Q: What does LAK on r2SCAN geometries give for an O atom (bonded to 1 Ga and 2 Zn; 3.36 Å from the defect) at an O vacancy holding one H (charge +1; as H on metal; the missing O was bonded to 4 Zn; nearest metals Zn at 1.8 Å, Zn at 2.1 Å, Zn at 2.7 Å, Zn at 2.8 Å and Ga at 3.5 Å) in a-In–Ga–Zn–O with cation ratio In:Ga:Zn = 1:3:6 (remark: such values missed their lab check; a learned potential made the glass)?
A: The NQCC C_Q for ¹⁷O is 4.76 MHz.